{"compound": "trigonal Y-Sc-Zn compound YSc3Zn8", "space_group": "P3m1", "system": "neutral antisite yttrium on the zinc sublattice (Y_Zn) (site 4 of 4), 36-atom cell, from the pure elements", "method": "PET-OMat-S (machine-learned potential)", "formation energy [eV]": 1.17}
{"compound": "tetragonal Co-Ga compound Co8Ga", "space_group": "I4/mmm", "method": "PBEsol+DMFT", "largest lasting moment of a d shell in the paramagnet [μB]": 0.706, "largest instantaneous moment of a d shell [μB]": 1.578}
{"compound": "tetragonal Ti-Nb-Co compound Ti5NbCo4", "space_group": "P4/mmm", "system": "(110)-oriented surface, 6.3 Å film", "method": "optB88-vdW", "remark": "doubtful: it includes the strain energy of another functional's geometry", "surface energy [J/m²]": 2.12}
{"compound": "La4Zn4Si3Ge", "space_group": "Imm2", "method": "DFT (LDA)", "remark": "doubtful: it includes the strain energy of another functional's geometry", "formation energy [eV per atom]": -0.66}
{"compound": "monoclinic lead oxide (Pb2O3)", "space_group": "P21/c", "system": "(001)-oriented surface, 14.4 Å film", "method": "DFT (LDA)", "computed smallest direct gap [eV]": 0.983}
{"compound": "monoclinic Ga2AlInP3Sb", "space_group": "Pm", "method": "DFT-r2SCAN", "volume [Å³ per atom]": 23.7}
{"compound": "CdPb3SSe3", "system": "two-dimensional (2D) nanosheet", "method": "DFT-PBEsol", "remark": "doubtful", "ionization potential [eV]": 4.60}
{"compound": "hexagonal La-Pt-Ag compound LaPt2Ag3", "space_group": "P6/mmm", "system": "yttrium replacing lanthanum (Y_La), 1 in 6", "method": "MACE-MPA-0 (machine-learned potential)", "substitution energy [eV]": 0.38}
{"compound": "hexagonal sodium selenide (NaSe)", "space_group": "P63/mmc", "system": "arsenic replacing selenium (As_Se), 1 in 16", "method": "DFT-PBEsol", "net spin moment of the cell [μB]": 1, "largest spin moment on one atom [μB]": 0.287}
{"compound": "tetragonal mercury zinc telluride (Hg3Zn2Te5)", "space_group": "I-4m2", "system": "(100)-oriented surface, 8.9 Å film", "method": "rMS-RPBEl", "ionization potential [eV]": 4.87}
{"compound": "trigonal Rh-Pd compound Rh2Pd", "space_group": "P-3m1", "system": "(0001)-oriented surface, 19.8 Å film", "method": "DFT-r2SCAN", "computed band gap [eV]": 0.00}
{"compound": "hexagonal Ni-Sn compound Ni3Sn", "space_group": "P63/mmc", "system": "yttrium replacing tin (Y_Sn), 1 in 6", "method": "DFT-HSE06", "substitution energy [eV]": -0.13}